Simulation summary

| crystal | system | theory | remark | result |
|---|---|---|---|---|
| reaction Ni(CH2CHCH2)(Cp)* → Ni(CH2CCH2)(Cp)* + H* on Ni-terminated δ-Ni2Si(100) (axes b < a < c) precovered with 2.9 N(CH3)2 per nm² | lateral cell area: 1.05 nm² | harmonic transition-state theory on optB88-vdW//rev-vdW-DF2 | the same calculation in rev-vdW-DF2 missed its lab check on clean surfaces' barriers; the layer rearranges into a higher form than its reference, and a lower one may exist; an adsorbate's ring lies on the surface, and has nearly left its metal; may be too fast, as any rise to the separated fragments isn't counted | log10 of the forward rate constant in s⁻¹ (200 °C) 2.3; log10 of the forward rate constant in s⁻¹ (300 °C) 4.3; log10 of the forward rate constant in s⁻¹ (400 °C) 5.7 |
| AlI₂* dissociating to AlI* + I* on Al/Cu-terminated η2-CuAl(001) (b < c < a) | - | harmonic transition-state theory on r2SCAN+rVV10//rev-vdW-DF2 | the same calculation in rev-vdW-DF2 missed its lab check on barriers | log10 of the forward rate constant in s⁻¹ (200 °C) 8.7; log10 of the forward rate constant in s⁻¹ (300 °C) 9.4; log10 of the forward rate constant in s⁻¹ (400 °C) 9.9; log10 of the backward rate constant in s⁻¹ (300 °C, per site at unit coverages) 9.5 |
| reaction HfCpN* → Hf(Cp)* + N* on Hf/N-terminated HfN(100) | - | harmonic transition-state theory on r2SCAN+rVV10//rev-vdW-DF2 | the same calculation in rev-vdW-DF2 missed its lab check on barriers | log10 of the forward rate constant in s⁻¹ (200 °C) -17.6; log10 of the forward rate constant in s⁻¹ (300 °C) -12.3; log10 of the forward rate constant in s⁻¹ (400 °C) -8.6; log10 of the backward rate constant in s⁻¹ (300 °C, per site at unit coverages) 8.7 |
| N₂O* → NO* + N* on Ru(0001) precovered with 2.0 CH₂CHCHCH₂/nm² | lateral cell area: 1.02 nm² | harmonic transition-state theory on optB88-vdW//rev-vdW-DF2 | the same calculation in rev-vdW-DF2 missed its lab check on clean surfaces' barriers | log10 of the forward rate constant in s⁻¹ (200 °C) 11.8; log10 of the forward rate constant in s⁻¹ (300 °C) 12.0; log10 of the forward rate constant in s⁻¹ (400 °C) 12.1; log10 of the backward rate constant in s⁻¹ (300 °C, per site at unit coverages) -5.8; log10 of the reaction probability per collision from the gas (300 °C, if the layer doesn't block it) 0.0 |
| dissociation of adsorbed CH₂CHCH into adsorbed CHCHCH and H on Ni/Si-terminated NiSi(010) (b < a < c setting) | - | harmonic transition-state theory on optB88-vdW//rev-vdW-DF2 | the same calculation in rev-vdW-DF2 missed its lab check on barriers | log10 of the forward rate constant in s⁻¹ (200 °C) 4.2; log10 of the forward rate constant in s⁻¹ (300 °C) 5.9; log10 of the forward rate constant in s⁻¹ (400 °C) 7.1; log10 of the backward rate constant in s⁻¹ (300 °C, per site at unit coverages) 6.1 |
| surface step MoCl₅* + SiH₃* → MoCl₄* + SiH₃Cl* on the silicon-terminated (110) face of Mo₅Si₃ | - | harmonic transition-state theory on RPBE//rev-vdW-DF2 | a much lower path may exist; only an estimate, as no saddle converged; further bonds break past the saddle | log10 of the forward rate constant in s⁻¹ (200 °C, per site at unit coverages) -11.7; log10 of the forward rate constant in s⁻¹ (300 °C, per site at unit coverages) -7.2; log10 of the forward rate constant in s⁻¹ (400 °C, per site at unit coverages) -4.0 |
| the reaction Al(CH3)2* + NiCl2* → Al(CH3)2Cl* + NiCl* on Al-terminated Ni2Al3(10-11) | - | harmonic transition-state theory on r2SCAN+rVV10//rev-vdW-DF2 | the same calculation in rev-vdW-DF2 missed its lab check on barriers; the saddle is only one stage's, and another may be higher; DFT didn't follow the whole path | log10 of the forward rate constant in s⁻¹ (200 °C, per site at unit coverages) 9.5; log10 of the forward rate constant in s⁻¹ (300 °C, per site at unit coverages) 9.9; log10 of the forward rate constant in s⁻¹ (400 °C, per site at unit coverages) 10.2; log10 of the backward rate constant in s⁻¹ (300 °C, per site at unit coverages) 10.4 |
| elementary step SiI₂OC(CH₃)(CHC(CH₃)(O))* → SiI₂* + acac* on Sc/Si-terminated ScSi(010), axis setting c < a < b | acac: acetylacetonate | harmonic transition-state theory on r2SCAN+rVV10//rev-vdW-DF2 | the same calculation in rev-vdW-DF2 missed its lab check on barriers; only an estimate, as no saddle converged; a reactant or product has no intact minimum; further bonds break past the saddle | log10 of the forward rate constant in s⁻¹ (200 °C) 8.5; log10 of the forward rate constant in s⁻¹ (300 °C) 9.2; log10 of the forward rate constant in s⁻¹ (400 °C) 9.7 |
| N₂O* dissociation to N₂* and O* on Ir(111) with 1.9 preadsorbed methylcyclopentadienyl groups per nm² | lateral cell area: 1.61 nm² | harmonic transition-state theory on RPBE//rev-vdW-DF2 | the reactant is unbound in this method, so this means little | log10 of the forward rate constant in s⁻¹ (200 °C) 12.6; log10 of the forward rate constant in s⁻¹ (300 °C) 12.7; log10 of the forward rate constant in s⁻¹ (400 °C) 12.8 |
| the reaction AlI* → Al* + I* on Al/Cu-terminated θ-CuAl2(101) | - | harmonic transition-state theory on RPBE//rev-vdW-DF2 | - | log10 of the forward rate constant in s⁻¹ (200 °C) 8.3; log10 of the forward rate constant in s⁻¹ (300 °C) 9.0; log10 of the forward rate constant in s⁻¹ (400 °C) 9.4; log10 of the backward rate constant in s⁻¹ (300 °C, per site at unit coverages) 9.2; log10 of the reaction probability per collision from the gas (300 °C) 0.0 |
| reaction Pt(CH3)3(Cp)* → Pt(CH2)(CH3)2(Cp)* + H* on Si-terminated PtSi(011) (axes b < a < c) precovered with 2.5 H per nm² | lateral cell area: 1.58 nm² | harmonic transition-state theory on rev-vdW-DF2 | this method missed its lab check on clean surfaces' barriers; may be too fast, as any rise to the separated fragments isn't counted | log10 of the forward rate constant in s⁻¹ (200 °C) 2.4; log10 of the forward rate constant in s⁻¹ (300 °C) 4.0; log10 of the forward rate constant in s⁻¹ (400 °C) 5.2 |
| *CCHCH₂O + *O → *CCHCHO + *OH on Pt(111) | - | harmonic transition-state theory on r2SCAN+rVV10//rev-vdW-DF2 | the same calculation in rev-vdW-DF2 missed its lab check on barriers | log10 of the forward rate constant in s⁻¹ (200 °C, per site at unit coverages) -0.5; log10 of the forward rate constant in s⁻¹ (300 °C, per site at unit coverages) 1.9; log10 of the forward rate constant in s⁻¹ (400 °C, per site at unit coverages) 3.6; log10 of the backward rate constant in s⁻¹ (300 °C, per site at unit coverages) -3.5 |